Simulation summary

We ran PBEsol on Au2AgPd7Sn2 (space group Cm) (remark: doubtful) and found that its energy of mixing from AuAg4Sn and AuPd4Sn in the Amm2 structure is -15.34 meV/atom.